Simulation summary

crystal  symmetry  system  theory  remark  result
LiY2Cu2  P4/mbm  -  PET-OMat-S (machine-learned potential)  -  bulk elastic modulus 56 GPa
orthorhombic RbIn₃I₄  Cmmm  -  HSE06  -  calculated VBM–CBM gap 2.24 eV
tetragonal CaZnSb₂  I4/mmm  -  PET-OMAD-S (machine-learned potential)  -  Hill shear modulus 26.46 GPa; Hill Young's modulus EH 66.40 GPa; C11 103.6 GPa; C12 38.63 GPa; C13 23.62 GPa; C33 54.13 GPa
In5N2Sb3  Imm2  -  r2SCAN  -  E_form 0.04 eV/atom
tetragonal Nb₅Mn₄Co  P4/mmm  -  PBEsol  -  E_form -0.13 eV/atom
rhombohedral B₅PAs₃Sb  R3m  (0001)-plane biaxial strain: -1%  TASK  -  electron effective mass 0.29 mₑ
orthorhombic RuNi₄Si₅  Cmmm  -  PET-OMat-S (machine-learned potential)  -  E_form -0.32 eV/atom
cubic Cd₃PbS₄  Pm-3m  -  MS1  -  volume 22.2 Å³ per atom
monoclinic HfZrMo₂S₄Se₄  C2/m  -  GFN1-xTB (tight binding)  doubtful: it relaxed to a cell whose proportions differ from the given one's by over 8%  volume 21.4 Å³ per atom
monoclinic Zr₆MoWN₁₂  Cm  under uniaxial strain of +0.5% in the [010] direction  PBEsol  -  electron effective mass 0.89 mₑ
Mn3FeGe2F12  C2  on the lattice of Mn3FeSn2F12  PBE0  -  magnetization M 1.06 μB per atom
Ir4Au5Ni  P4/mmm  -  PBEsol  -  density of states within about 0.2 eV of the Fermi energy 1.458 states/eV per atom; spin polarization near the Fermi level -4.49 %; largest local magnetic moment (spin contribution) 0.170 μB
ilmenite-type CuVO₃  R-3  -  LDA  -  calculated VBM–CBM gap 0.67 eV
monoclinic PbTiGe₂O₇  C2  using the CaTiGe₂O₇ cell parameters  r2SCAN  -  calculated VBM–CBM gap 2.56 eV
tetragonal In₂BiS  P4/mmm  -  GAM  -  density of states within about 0.2 eV of the Fermi energy 0.426 states/eV per atom; mean Fermi speed 8.077 10⁵ m/s
rhombohedral Sc₃Ti₅P₈  R-3m  -  PET-OMat-S (machine-learned potential)  -  Hill shear modulus 64.98 GPa; Hill Young's modulus EH 164.5 GPa; C11 198.7 GPa; C12 63.00 GPa; C13 88.03 GPa; C33 176.7 GPa